Compound & Symmetry & System & Functional & Remark & Result \\
\hline
hexagonal nickel selenide & P6$_3$/mmc, hexagonal & under biaxial strain of -1% in the (0001) plane & PBE & - & calculated band gap 0.0 eV \\
Cu$_2$PdH$_2$ & I4/mmm, tetragonal & - & PBEsol & - & calculated band gap 0.0 eV \\
WMo & Cmmm & -4.5% biaxial strain in the (001) plane & PBEsol & - & lowest optical phonon at the zone centre (negative if imaginary) 141.4 cm⁻¹ \\
ordered AgCd$_{0.5}$Hg$_{0.5}$AsS$_3$ & P1, triclinic & - & HSE06@PBE & - & calculated band gap 2.2 eV \\
InAl3P2As2 & Pm & - & MS2 & - & calculated band gap 1.3 eV \\
MgCd$_2$Zn$_3$Se$_6$ & P31m, trigonal & - & r2SCAN & - & formation energy -0.9 eV/atom \\
LuInGa2O6 & P-3m1 & - & PBE & - & volume 12 Å³/atom \\
PbGe & F$\bar{4}$3m, cubic & in the unit cell of SnGe & PBE+SOC & - & density of states within about 0.2 eV of the Fermi level 0.129 states/eV per atom \\
TaZr$_2$MoB$_8$ & Pmmm, orthorhombic & - & PET-OMat-S (machine-learned potential) & - & lowest optical phonon at the zone centre (negative if imaginary) 123.6 cm⁻¹ \\
TiTaNi$_2$Al$_4$ & Pmm2, orthorhombic & shear strain of +1.5% between the [001] and [010] directions & PBEsol & - & mean distance to the nearest neighbour 2.545 Å; shortest distance from Al to its first shell of neighbours 2.437 Å; longest distance from Al to its first shell of neighbours 3.215 Å \\
lithium manganese phosphate & R$\bar{3}$, rhombohedral & - & SCAN & not the ground state; doubtful: it includes the strain energy of another functional's geometry & energy relative to the Pnma structure 87.37 meV/atom \\
ScAl3N4 & Cm & - & vdW-DF2 & - & hole mass (harmonic mean over directions) 2.857 m_e \\